The reaction [C6H3N3]H* + RuO4 → [C6H3N3]ORuO2(OH)* at a full inhibitor layer of benzotriazole (bound by benzotriazole + NH2* → C6H4N3* + NH3; 3.4 per nm²), less one molecule per cell, on amorphous Si$_{3}$N$_{4}$ with surface densities of 4.3 NH$_{2}$ and 4.3 NH per nm² (1.16 nm² surface unit cell, gas-phase pressure of 10 Pa) was studied in transition-state theory on rev-vdW-DF2//r2SCAN+rVV10 (remark: not checked against measurements; its edge-sharing tetrahedra may be unusually reactive; one patch of a glass that a learned potential made; the slab has a lower form; with estimated vibrations), where its Arrhenius activation energy of the reaction from the adsorbed state at 250 °C equals 0.92 eV, its log10 of the rate constant from the adsorbed state in s⁻¹ at 250 °C equals 3.1, its base-10 logarithm of the reverse rate coefficient in s⁻¹ at 250 °C equals -2.9 and its log10 γ (γ = reaction probability per collision) at 250 °C equals -8.0.
Within transition-state theory on rev-vdW-DF2//r2SCAN+rVV10, the reaction HfI4 → HfI3* + I* on bare TiN(100) (1.16 nm² cell, gas at 10 Pa) (remark: this method missed its lab check on sticking probabilities) is found to have an Arrhenius activation energy of the reaction from the adsorbed state at 250 °C of 1.02 eV, a log10 of the rate constant from the adsorbed state in s⁻¹ at 250 °C of 3.0, a base-10 logarithm of the reverse rate coefficient in s⁻¹ at 250 °C of 12.4 and a log10 of the gross forward rate per site in s⁻¹ at 250 °C, not corrected for the reverse reaction of 3.0.
The reaction Ru(EtCp)2 → C14H17Ru* + H* (by C-H scission; Ru(EtCp)2 = bis(ethylcyclopentadienyl)ruthenium) at a full inhibitor layer of trichloro(propyl)silane (bound by Si(nPr)Cl3 → SiC3H7Cl* + 2 Cl*; 1.3 per nm²) on pristine Ru(0001) (1.57 nm² surface unit cell, gas-phase pressure of 10 Pa) was studied in transition-state theory on r2SCAN+rVV10 (remark: not checked against measurements; from a constrained structure, not a true saddle; the inhibitors move aside, over an unknown barrier; with estimated vibrations), where its Arrhenius activation energy of the reaction from the adsorbed state at 250 °C equals 0.81 eV, its log10 of the first-order pre-exponential factor for reaction of the adsorbed species in s⁻¹ at 250 °C equals 13.1, its log10 of the rate constant from the adsorbed state in s⁻¹ at 250 °C equals 5.3, its base-10 logarithm of the reverse rate coefficient in s⁻¹ at 250 °C equals -1.7 and its log10 γ (γ = reaction probability per collision) at 250 °C equals 0.0.
The reaction O-H* + HfCl4 → O-HfCl3* + HCl at a full inhibitor layer of 2,2,6,6-tetramethyl-3,5-heptanedione (enol) (bound by Hthd + OH* → C11H19O2* + H2O; 1.7 per nm²), less one molecule per cell, on amorphous HfO$_{2}$ with 6.7 OH/nm² (1.19 nm² surface unit cell, gas-phase pressure of 10 Pa) was studied in transition-state theory on r2SCAN+rVV10 (remark: not checked against measurements; an unconfirmed saddle; one patch of a glass that a learned potential made; with estimated vibrations), where its Arrhenius activation energy of the reaction from the adsorbed state at 250 °C equals 0.77 eV, its log10 of the first-order pre-exponential factor for reaction of the adsorbed species in s⁻¹ at 250 °C equals 13.1, its log10 of the rate constant from the adsorbed state in s⁻¹ at 250 °C equals 5.7 and its log10 γ (γ = reaction probability per collision) at 250 °C equals 0.0.
Within transition-state theory on ωB97M-V//r2SCAN+rVV10, the reaction C2H3O2* + NH3 → AcOH + NH2* at a full inhibitor layer of acetic acid (bound by AcOH + OH* → C2H3O2* + H2O; 3.4 per nm²) on amorphous SiO$_{2}$ with 4.1 OH/nm² (1.45 nm² surface unit cell, gas-phase pressure of 10 Pa) (remark: r2SCAN+rVV10 missed its lab check on layers' densities and losses; a higher saddle may lie on the way; one patch of a glass that a learned potential made; the slab has a lower form) is found to have an Arrhenius activation energy of the reaction from the adsorbed state at 250 °C of 0.79 eV, a log10 of the rate constant from the adsorbed state in s⁻¹ at 250 °C of 3.4, a base-10 logarithm of the reverse rate coefficient in s⁻¹ at 250 °C of 7.0 and a log10 γ (γ = reaction probability per collision) at 250 °C of -8.5.
Within transition-state theory on optB88-vdW//r2SCAN+rVV10, the reaction SiH2(NEt2)2 → SiH2(NEt2)* + NEt2* (SiH2(NEt2)2 = bis(diethylamino)silane) at a full inhibitor layer of (dimethylamino)trimethylsilane (bound by SiMe3(NMe2) → SiC5H14N* + ½ H2; 2.0 per nm²) on pristine W(110) (1.48 nm² surface unit cell, gas-phase pressure of 10 Pa) (remark: not checked against measurements; from a constrained structure, not a true saddle; other bonds change too; the inhibitors move aside, over an unknown barrier; the top may be a constrained point on the way into the layer; with estimated vibrations) is found to have an Arrhenius activation energy of the reaction from the adsorbed state at 250 °C of 0.85 eV, a log10 of the rate constant from the adsorbed state in s⁻¹ at 250 °C of 3.5, a base-10 logarithm of the reverse rate coefficient in s⁻¹ at 250 °C of -0.1 and a log10 γ (γ = reaction probability per collision) at 250 °C of -8.7.
Within transition-state theory on optB88-vdW//r2SCAN+rVV10, the reaction [C5H9O2]* + MoCl5 → Cl* + [C5H9O2]MoCl4* at a full inhibitor layer of pivalic acid (bound by tBuCOOH + OH* → C5H9O2* + H2O; 3.6 per nm²) on amorphous Al$_{2}$O$_{3}$ with 7.2 OH/nm² (1.11 nm² surface unit cell, gas-phase pressure of 10 Pa) (remark: not checked against measurements; from a constrained structure, not a true saddle; one patch of a glass that a learned potential made; the slab has a lower form; with estimated vibrations) is found to have an Arrhenius activation energy of the reaction from the adsorbed state at 400 °C of 3.59 eV, a log10 of the rate constant from the adsorbed state in s⁻¹ at 400 °C of -16.6 and a log10 γ (γ = reaction probability per collision) at 400 °C of -30.0.
The reaction OH* + EtOH → OEt* + H2O (EtOH = ethanol) on OH-covered Cu$_{2}$O(100) (5.6 bridging OH per nm²), a model for native Cu oxide (1.43 nm² surface unit cell, gas-phase pressure of 10 Pa) was studied in transition-state theory on HSE06-D3(BJ)//r2SCAN+rVV10 (remark: r2SCAN+rVV10 missed its lab check on sticking probabilities; a lower path may exist), where its Arrhenius activation energy of the reaction from the adsorbed state at 250 °C equals 0.88 eV, its log10 of the rate constant from the adsorbed state in s⁻¹ at 250 °C equals 3.6, its base-10 logarithm of the reverse rate coefficient in s⁻¹ at 250 °C equals 5.1 and its log10 γ (γ = reaction probability per collision) at 250 °C equals -6.8.
The reaction O-H* + MoO2Cl2 → O-MoO2Cl* + HCl on hydroxylated m-ZrO$_{2}$($\bar{1}$11) surface (4.5 bridging OH/nm²) (1.33 nm² surface unit cell, gas-phase pressure of 10 Pa) was studied in transition-state theory on ωB97M-V//r2SCAN+rVV10 (remark: r2SCAN+rVV10 missed its lab check on sticking probabilities; a higher saddle may lie on the way; includes a rearrangement of the surface; the saddle covers only part of the step), where its Arrhenius activation energy of the reaction from the adsorbed state at 250 °C equals 0.54 eV and its log10 of the rate constant from the adsorbed state in s⁻¹ at 250 °C equals 7.1.
Within transition-state theory on r2SCAN+rVV10, the reaction Mo(C6H6)2 → C12H11Mo* + H* (by C-H scission) at a full inhibitor layer of aniline (bound by aniline → C6H6N* + ½ H2; 2.6 per nm²), less one molecule per cell, on pristine Mo(110) (1.54 nm² surface unit cell, gas-phase pressure of 10 Pa) (remark: not checked against measurements; with estimated vibrations) is found to have an Arrhenius activation energy of the reaction from the adsorbed state at 250 °C of 0.53 eV, a log10 of the first-order pre-exponential factor for reaction of the adsorbed species in s⁻¹ at 250 °C of 13.1, a log10 of the rate constant from the adsorbed state in s⁻¹ at 250 °C of 8.0 and a base-10 logarithm of the reverse rate coefficient in s⁻¹ at 250 °C of 3.0.